{"compound": "CuNbS3", "space_group": "#62", "system": "niobium vacancy", "method": "HSE06", "(-/+) level relative to the valence band maximum [eV]": 0.67, "(-/+) level's depth below the conduction band minimum [eV]": 0.35}
{"compound": "cubic antiperovskite Ca3GeO", "space_group": "#221", "system": "interstitial calcium, in the growth that favours it most", "method": "r²SCAN with HSE06 band edges", "remark": "further charges may be stable", "E_form at the VBM (q = +2) [eV]": 4.62, "E_form at the VBM (q = +1) [eV]": 4.68}